Computed values

Ag1 Ga3 Sc1 Tb1 (P3m1)
functional: r2SCAN meta-GGA
remark: 4f moments left out
net magnetic moment μ: 0.00 μ_B/atom

Na3LiTeO5 (P-1)
functional: r2SCAN meta-GGA
net magnetic moment μ: 0.00 μ_B/atom

B2 Mg1 O6 Sn1 (R-3)
functional: HSE06 hybrid DFT
net magnetic moment μ: 0.00 μ_B/atom

Nb1 Te3 (Cmcm)
functional: r2SCAN+rVV10
net magnetic moment μ: 0.00 μ_B/atom

Au10 Bi3 Ca2 (R3m)
functional: r2SCAN+rVV10
net magnetic moment μ: 0.00 μ_B/atom

As1 Ca1 Li1 (Pnma)
functional: r2SCAN+rVV10
net magnetic moment μ: 0.00 μ_B/atom

KIr4O8 (I4/m)
functional: r2SCAN meta-GGA
remark: the magnetic order is undecided
net magnetic moment μ: 0.23 μ_B/atom

Al3 Mg1 Na1 (I-4m2)
functional: r2SCAN meta-GGA
net magnetic moment μ: 0.00 μ_B/atom

Ga8 Se1 (I4/mmm)
functional: r2SCAN meta-GGA
net magnetic moment μ: 0.00 μ_B/atom

Ge2 In1 Ni3 (P6/mmm)
functional: r2SCAN meta-GGA
net magnetic moment μ: 0.00 μ_B/atom

ferric titanate (Cmcm)
functional: r2SCAN meta-GGA
net magnetic moment μ: 0.00 μ_B/atom

sodium selenate (P2_1/c)
functional: r2SCAN+rVV10
net magnetic moment μ: 0.00 μ_B/atom

Mg1 N2 Zr1 (P3m1)
functional: HSE06 hybrid DFT
net magnetic moment μ: 0.00 μ_B/atom

Ag3 Al5 (Cm)
functional: r2SCAN meta-GGA
net magnetic moment μ: 0.00 μ_B/atom

Sc4Hf3O12 (P-1)
functional: r2SCAN meta-GGA
net magnetic moment μ: 0.00 μ_B/atom

Fe5 O16 P4 (P-1)
functional: r2SCAN+U
net magnetic moment μ: 0.00 μ_B/atom